With r2SCAN meta-GGA, we obtain for Pr2Zn17 [R-3m, no. 166] an interband ε2 averaged over 800–2500 nm of 46.
Calculations on Ti3Mn2Rh [P4/mmm] with r2SCAN meta-GGA yield an interband ε2 averaged over 800–2500 nm of 39.
With r2SCAN meta-GGA, we obtain for Ba2Mg2Zn15 [R-3m, no. 166] an interband ε2 averaged over 800–2500 nm of 65.
Calculations on CoAuGe2 [R-3m, no. 166] with r2SCAN meta-GGA yield an interband ε2 averaged over 800–2500 nm of 29.
Calculations on Pd6Ag5Sn [P2/m, no. 10] with r2SCAN meta-GGA yield an interband ε2 averaged over 800–2500 nm of 31.
Calculations on Sc2Ni3RhSi4 [P-4m2, no. 115] with r2SCAN meta-GGA yield an interband ε2 averaged over 800–2500 nm of 26.
Calculations on Au5Ga [Cmmm] with r2SCAN meta-GGA yield an interband ε2 averaged over 800–2500 nm of 41.
Calculations on CaYCo4P4 [P4/mmm] with r2SCAN meta-GGA yield an interband ε2 averaged over 800–2500 nm of 21.
Calculations on GdMn12 [Imm2] with r2SCAN meta-GGA yield an interband ε2 averaged over 800–2500 nm of 34.
Calculations on Zr2NbRh5 [Pbam, no. 55] with r2SCAN meta-GGA yield an interband ε2 averaged over 800–2500 nm of 42.
Calculations on TiWP [P-62m, no. 189] with r2SCAN meta-GGA yield an interband ε2 averaged over 800–2500 nm of 29.
With r2SCAN meta-GGA, we obtain for Y3AlGe3 [Cmcm, no. 63] an interband ε2 averaged over 800–2500 nm of 20.
Calculations on La2Cu2Si [Cmmm, no. 65] with r2SCAN meta-GGA yield an interband ε2 averaged over 800–2500 nm of 38.
Calculations on BaScBi [I4/mmm] with r2SCAN+rVV10 yield an interband ε2 averaged over 800–2500 nm of 11.
Calculations on Hf3Zn11 [Immm] with r2SCAN meta-GGA yield an interband ε2 averaged over 800–2500 nm of 40.
Calculations on Zr2Zn3Sn [Fmmm, no. 69] with r2SCAN meta-GGA yield an interband ε2 averaged over 800–2500 nm of 25.